DFT results

A (101)-oriented surface of melilite-type Be2LiNa2F7 (top layer F (out of 3 F), then Na, 2 F (out of 3 F) and Be, from the bulk band edges) was studied in r2SCAN, where its EA equals 1.05 eV.

Within HSE06, a H interstitial defect (H_i) in monoclinic SbSe2 in C2/m is found to have a transition level ε(+/-) measured from the VBM of 0.66 eV and a transition level ε(+/-) measured down from the CBM of 0.55 eV.